DFT results

Mo<sub>3</sub>Si in #223, Ta incorporated on the Mo sublattice (Ta<sub>Mo</sub>), element-rich limits at μ<sub>i</sub> = μ<sub>i</sub>(pure element) or where a vacancy formation energy reaches zero, other compounds neglected by optB86b-vdW on r²SCAN geometries (remark: not checked against measurements) => solution energy of Ta under Mo-rich conditions, relative to bulk Ta -0.20 eV, solution energy of Ta under Si-rich conditions, relative to bulk Ta -0.61 eV
amorphous phase of Al<sub>2</sub>O<sub>3</sub>, one triplet O2 molecule, lowest-energy interstitial site of one cell, centre 2.36 Å from the nearest pristine host atom, shortest contact with the host O···Al 2.37 Å by r²SCAN on r²SCAN+rVV10 geometries (remark: not checked against measurements; a learned potential made the glass; the search can miss sites where the gas takes an electron or reacts) => E(host + dissolved gas) − E(host) − E(free gas) 0.74 eV
NbB2 in P6/mmm, Cl trapped at a vacancy of B, Cl next to 1 B, including the vacancy's formation, Cl taken from Cl2 gas, removed B referred to the pure element by r²SCAN (remark: not checked against measurements; the real crystal is probably full of vacancies, unlike this ideal one) => solution energy E<sub>sol</sub> excluding zero-point energy 8.09 eV, dissolution energy including zero-point vibrational energy 8.13 eV
MoSi<sub>2</sub> in #139, O bound to the Mo vacancy, Mo vacancy creation plus O insertion beside 3 Si, chemical potentials set by O<sub>2</sub> gas and pure molybdenum by r²SCAN+rVV10 on rescaled r²SCAN geometries (remark: not checked against measurements; vacancy energies converge slowly with the cell's size in this crystal) => solution energy E<sub>sol</sub> excluding zero-point energy 1.73 eV, ΔE<sub>sol</sub> (with r2SCAN ZPE correction) 1.76 eV
Ni in #225, I at a vacancy trap site, ferromagnetic state, 12-fold Ni-coordinated I, including the cost of creating the vacancy, HI as I source and H<sub>2</sub> as by-product by PBEsol on rescaled RPBE geometries (remark: not checked against measurements) => solution energy E<sub>sol</sub> excluding zero-point energy 2.01 eV, solution energy including RPBE zero-point energy 2.03 eV
additional Ni atom in organosilicate glass (SiCOH) with a 25% fraction of CH<sub>2</sub> bridging groups, charge state +2, E<sub>F</sub> at midgap, averaged over the lowest-energy site of each cell by PBEsol on r²SCAN geometries (remark: not checked against measurements; the glass is a bond-switching model) => E<sub>sol</sub> vs. bulk Ni 6.09 eV, solution energy with a gas-phase Ni atom as reference 0.63 eV
NbSi2 in P6222, Re on Si's site by PBEsol on r²SCAN geometries (remark: not checked against measurements) => solution energy of Re relative to bulk Re and bulk Si 2.69 eV
an extra Ir atom in amorphous SiO2 of ordinary density, built by bond switching, charge +2, Fermi level at mid-gap, mean over cells' lowest sites by HSE06 on r²SCAN geometries (remark: not checked against measurements; the glass is a bond-switching model) => solution energy with a gas-phase Ir atom as reference 0.27 eV
RhSi in Pnma, C trapped at a vacancy of Rh, C next to 4 Si and 1 Rh, host Si displaced off the lattice sites, including the vacancy's formation, C taken from CH4 with release of H2, removed Rh referred to the pure element by PBEsol on rescaled r²SCAN geometries (remark: not checked against measurements) => solution energy E<sub>sol</sub> excluding zero-point energy 5.72 eV, ΔE<sub>sol</sub> (with r2SCAN ZPE correction) 5.19 eV
additional Ge atom in organosilicate glass (SiCOH) with a 25% fraction of CH<sub>2</sub> bridging groups, charge state 0, averaged over the lowest-energy site in each cell by PBEsol on r²SCAN geometries (remark: not checked against measurements; the glass is a bond-switching model) => E<sub>sol</sub> vs. bulk Ge 2.07 eV, solution energy with a gas-phase Ge atom as reference -2.08 eV
ZrSi<sub>2</sub> in #63, O interstitial defect (O<sub>i</sub>), most favorable position, O surrounded by 1 Si and 1 Zr atoms, supplied by H<sub>2</sub>O decomposition with H<sub>2</sub> evolution by RPBE on rescaled r²SCAN geometries (remark: not checked against measurements) => solution energy E<sub>sol</sub> excluding zero-point energy 1.48 eV, ΔE<sub>sol</sub> (with r2SCAN ZPE correction) 1.28 eV
single interstitial Mo atom in a-As<sub>2</sub>Se<sub>3</sub>, charge state +3, E<sub>F</sub> at midgap, averaged over the lowest-energy site of each cell by HSE06 on r²SCAN geometries (remark: not checked against measurements; a learned potential made the glass; the guest binds to a flaw of the glass in some cells) => solution energy with a gas-phase Mo atom as reference -3.81 eV
single interstitial K atom in a-Y<sub>2</sub>O<sub>3</sub>, charge state +1, E<sub>F</sub> at midgap, averaged over the lowest-energy site of each cell by PBEsol on r²SCAN geometries (remark: not checked against measurements; a learned potential made the glass; the glass settled further in some cells) => E<sub>sol</sub> vs. bulk K -0.27 eV, solution energy with a gas-phase K atom as reference -1.20 eV
Ni<sub>2</sub>Si in #62, Mg incorporated on the Si sublattice (Mg<sub>Si</sub>), element-rich limits at μ<sub>i</sub> = μ<sub>i</sub>(pure element) or where a vacancy formation energy reaches zero, other compounds neglected by PBEsol on r²SCAN geometries (remark: not checked against measurements) => solution energy of Mg under Ni-rich conditions, relative to bulk Mg -0.52 eV, solution energy of Mg under Si-rich conditions, relative to bulk Mg 1.35 eV
HfB2 in P6/mmm, Zn on Hf's site, rich limits set by the pure elements or spontaneous vacancies, ignoring other compounds by RPBE on r²SCAN geometries (remark: not checked against measurements; may not be converged with the cell's size) => solution energy of Zn under Hf-rich conditions, relative to bulk Zn 4.38 eV, solution energy of Zn under B-rich conditions, relative to bulk Zn 1.45 eV
WN in #221, Zr incorporated on the W sublattice (Zr<sub>W</sub>), element-rich limits at μ<sub>i</sub> = μ<sub>i</sub>(pure element) or where a vacancy formation energy reaches zero, other compounds neglected by optB86b-vdW on r²SCAN geometries (remark: not checked against measurements) => solution energy of Zr under W-rich conditions, relative to bulk Zr -0.81 eV, solution energy of Zr under N-rich conditions, relative to bulk Zr -1.90 eV
ZrN in #225, P bound to the N vacancy, N vacancy creation plus P insertion beside 6 Zr, chemical potentials set by P2 gas and pure nitrogen by RPBE on rescaled r²SCAN geometries (remark: not checked against measurements) => solution energy E<sub>sol</sub> excluding zero-point energy 2.04 eV, ΔE<sub>sol</sub> (with r2SCAN ZPE correction) 2.10 eV
Ni<sub>2</sub>Al<sub>3</sub> in #164, P bound to the Al vacancy, symmetry-distinct Al site of lowest energy, 5 P–Ni and 6 P–Al contacts, vacancy creation included, P2 gas and elemental Al as reservoirs by r²SCAN (remark: not checked against measurements) => solution energy E<sub>sol</sub> excluding zero-point energy -0.48 eV, dissolution energy including zero-point vibrational energy -0.46 eV
an extra Ir atom in hydrogenated amorphous silicon, with 10% H, charge 0, mean over cells' lowest sites by PBEsol on r²SCAN geometries (remark: not checked against measurements; a learned potential made the glass; an electronic state is unsure; the glass settled further in some cells) => E<sub>sol</sub> vs. bulk Ir -1.09 eV, solution energy with a gas-phase Ir atom as reference -9.46 eV
single interstitial Ag atom in a-Si<sub>4</sub>O<sub>5</sub>N<sub>2</sub>, charge state -1, E<sub>F</sub> at midgap, averaged over the lowest-energy site of each cell by r²SCAN (remark: not checked against measurements; a learned potential made the glass) => E<sub>sol</sub> vs. bulk Ag 2.16 eV, solution energy with a gas-phase Ag atom as reference -0.71 eV
single interstitial Pt atom in a-TaC, optimized from starting points in the largest free-volume pockets, avg. over sites by RPBE on r²SCAN geometries (remark: not checked against measurements; a learned potential made the glass; the glass settled further at some sites) => E<sub>sol</sub> vs. bulk Pt -0.50 eV
TaB2 in P6/mmm, Y on Ta's site by optB86b-vdW on r²SCAN geometries (remark: not checked against measurements) => solution energy of Y relative to bulk Y and bulk Ta -0.40 eV
TiSi2 in Cmcm, interstitial Mn by r²SCAN (remark: not checked against measurements) => Mn defect formation energy (reference: elemental bulk Mn) 0.99 eV
TiSi in #62, Ar interstitial defect (Ar<sub>i</sub>), lowest-energy configuration, first shell of Ar: 3 Ti + 1 Si, host Si no longer on lattice sites, Ar chemical potential from Ar gas by r²SCAN+rVV10 on rescaled r²SCAN geometries (remark: not checked against measurements; the small cell strains the interstitial, raising its energy) => solution energy E<sub>sol</sub> excluding zero-point energy 10.24 eV, ΔE<sub>sol</sub> (with r2SCAN ZPE correction) 10.29 eV